Computed values

| Compound | Space group | Functional | Remark | Mixing energy relative to P<sub>2</sub>SSe<sub>2</sub> and Sb<sub>2</sub>SSe<sub>2</sub> in the C2/m structure [meV per atom] |
|---|---|---|---|---|
| monoclinic SbPSSe<sub>2</sub> | Cm | rVV10 | doubtful: the cell and its end members may not have kept one structure | 38.26 |